crystal & case & functional & remark & average bond length around In [angstrom] & In off-centering distance [angstrom] & M_tot per dopant [Bohr magnetons] & average distance from the original host atom to its nearest neighbors before substitution [angstrom] \\
\hline
cubic ZnS (F-43m) containing 1.6×10²¹ cm⁻³ substitutional In on Zn sites (6.25% site fraction) & ordered neutral dopants, r2SCAN lattice parameters of the pristine host, site symmetry -43m & r2SCAN & not checked against measurements & 2.599 & 0.00 & 0.93 & 2.334 \\